* adsorbed atomic N on substrate-free monolayer MoS$_{2}$, θ = 0.72 nm⁻²: r2SCAN+rVV10 d$_{min}$(N_ads-S_surf) 1.53 Å